Q: What does r2SCAN give for Lu3CuO6 [P-1] (at 300 K)?
A: The lattice thermal conductivity κ<sub>L</sub> is 7.4 W/m-K, the isotope-pure lattice thermal conductivity (LTC) is 7.4 W/m-K, the lattice thermal conductivity at a grain size of 100 nm is 4.1 W/m-K, the lattice thermal diffusivity is 2.8 mm²/s, the isochoric volumetric heat capacity is 2.69 MJ/(m³ K) and the heat-capacity-weighted anharmonic phonon linewidth as a percentage of frequency is 2.6.

Task: estimate the r2SCAN+U result for BiCr<sub>3</sub>(BO<sub>3</sub>)<sub>4</sub> [R32] (T = 300 K).
Answer: percentage ratio of third-order to harmonic forces under classical thermal sampling 12, percent 4-phonon contribution to τ⁻¹ of heat-carrying phonons 7 and tunnelling contribution as a percentage of thermal conductivity 5

Q: What does HSE06 with spin–orbit coupling give for AgCuHgSnS<sub>4</sub> [I-4]?
A: The intrinsic carrier concentration n<sub>i</sub> at T = 600 K is 1.9e+16 cm^-3 and the intrinsic carrier concentration n<sub>i</sub> at T = 900 K is 4.2e+17 cm^-3.

Q: What does r2SCAN give for NaGe<sub>2</sub>N<sub>3</sub> [Cmc2<sub>1</sub>]?
A: The mass-specific isochoric heat capacity at 298 K is 0.506 J/g·K.

Q: What does HSE06 with spin–orbit coupling give for electron carriers in Ba<sub>2</sub>SeO<sub>5</sub> [I4mm]?
A: The maximum PF/τ at 300 K is 3.3 ×10¹⁰ W/(m K² s), the maximum PF/τ at 600 K is 9.1 ×10¹⁰ W/(m K² s) and the maximum PF/τ at 900 K is 16 ×10¹⁰ W/(m K² s).

Q: What does HSE06 with spin–orbit coupling give for positive charge carriers (holes) in cubic calcium titanate?
A: The 900 K Seebeck coefficient when doped to 1e+18 carriers per cubic centimeter is 837 μV/K, the 900 K Seebeck coefficient when doped to 1e+19 carriers per cubic centimeter is 639 μV/K, the 900 K Seebeck coefficient when doped to 1e+20 carriers per cubic centimeter is 441 μV/K and the 900 K Seebeck coefficient when doped to 1e+21 carriers per cubic centimeter is 245 μV/K.

Q: What does r2SCAN+U give for TlMnF<sub>4</sub> [C2/c]?
A: The V/N is 15.1 Å3/atom.

Task: estimate the r2SCAN+rVV10 result for Tl<sub>4</sub>ThTe<sub>4</sub> [C2/m] (T = 300 K).
Answer: median free path ℓ of the phonons that carry heat 13 nm, median velocity of the phonons responsible for heat conduction 1.0 km s⁻¹ and τ<sub>median</sub> of heat-conducting phonons 11 ps

Q: What does r2SCAN give for kyawthuite (BiSbO4) [C2/c]?
A: The specific heat capacity at 300 K is 0.294 J/g·K.

Q: What does r2SCAN give for Ba<sub>3</sub>Au<sub>3</sub>O [C2/m] (remark: without LO-TO splitting)?
A: The highest Γ-point phonon frequency is 355 cm-1.

Task: estimate the r2SCAN result for ZnSnWO6 [P-31c].
Answer: total (electronic + ionic) dielectric constant 29.4

Task: estimate the r2SCAN and r2SCAN+rVV10 result for C<sub>6</sub>H<sub>3</sub>Li<sub>2</sub>N<sub>3</sub>O<sub>7</sub> [P2<sub>1</sub>].
Answer: highest polar longitudinal optical phonon frequency 3196 cm-1

Task: estimate the r2SCAN result for HgP<sub>2</sub> [Pna2<sub>1</sub>] (T = 600 K).
Answer: lattice thermal conductivity κ<sub>L</sub> 0.87 W/m-K, isotope-pure lattice thermal conductivity (LTC) 0.87 W/m-K, lattice thermal conductivity at a grain size of 100 nm 0.62 W/m-K, lattice thermal diffusivity 0.50 mm²/s, isochoric volumetric heat capacity 1.74 MJ/(m³ K) and heat-capacity-weighted anharmonic phonon linewidth as a percentage of frequency 5.1

Q: What does HSE06 with spin–orbit coupling give for positive charge carriers (holes) in BeCN<sub>2</sub> [I-42d]?
A: The 900 K Seebeck coefficient when doped to 1e+18 carriers per cubic centimeter is 814 μV/K, the 900 K Seebeck coefficient when doped to 1e+19 carriers per cubic centimeter is 616 μV/K, the 900 K Seebeck coefficient when doped to 1e+20 carriers per cubic centimeter is 418 μV/K and the 900 K Seebeck coefficient when doped to 1e+21 carriers per cubic centimeter is 223 μV/K.

Task: estimate the r2SCAN result for β-germanium nitride [P6<sub>3</sub>/m].
Answer: germanium phonon band centre 289 cm-1 and nitrogen phonon band centre 616 cm-1

Q: What does r2SCAN give for Cu<sub>2</sub>ZnGeTe<sub>2</sub>S<sub>2</sub> [Fmm2] (T = 300 K)?
A: The a-axis phonon thermal conductivity κ<sub>ph</sub> is 6.1 W/m-K, the lattice contribution to the b-axis thermal conductivity is 6.5 W/m-K and the κ<sub>L</sub> along c is 4.7 W/m-K.